First-principles data

1. ferroelectric orthorhombic hafnium oxide, complex of a Sc atom occupying a Hf lattice site and a Ti atom occupying a Hf lattice site, charge 0, spin 1/2, about C1 symmetry, nucleus: Hf with 7 O at 2.02 to 2.30 Å, 2.3 Å from the atom with the most spin: DFT-HSE06 (remark: hardly checked against measurements for such a metal; a lower, rearranged state exists; the electron may be partly the host's own; the isotropic part lacks core polarization) smallest-magnitude principal value of the ¹⁷⁷Hf hyperfine tensor -12.3 MHz, ¹⁷⁷Hf A-tensor eigenvalue of intermediate magnitude -13.1 MHz, hafnium-177 hyperfine interaction tensor eigenvalue farthest from zero -14.4 MHz